{"compound": "InGaZnO4 with an amorphous structure", "system": "O atom (bonded to 2 In and 2 Zn; 3.15 Å from the defect) at an O vacancy holding two H (charge +2; as one H on metal and a hydroxyl; the missing O was bonded to 1 In, 1 Ga and 1 Zn; nearest metals Zn at 1.9 Å, Ga at 2.0 Å, In at 2.5 Å, Ga at 2.7 Å and Ga at 3.1 Å)", "method": "DFT-r2SCAN", "remark": "such values missed their lab check; a learned potential made the glass", "¹⁷O C_Q [MHz]": 1.71, "electric field gradient asymmetry parameter": 0.76}
{"compound": "clean ruthenium (0001) surface", "system": "reaction [C2H3O2]* + Ru(PhEt)(Et-chd) → [C2H3O2]Ru(PhEt)* + Et-chd (Ru(PhEt)(Et-chd) = (1-ethyl-1,4-cyclohexadiene)(ethylbenzene)ruthenium) at a full inhibitor layer of acetic acid (bound by AcOH → C2H3O2* + ½ H2; 7.6 per nm²), less one molecule per cell,, 1.57 nm² surface unit cell", "method": "r2SCAN+rVV10", "remark": "not checked against measurements; from a constrained structure, not a true saddle", "saddle-point energy relative to the isolated reactants [eV]": 1.76, "E_TS − E_IS, with the adsorbed state as initial state (IS) [eV]": 2.36}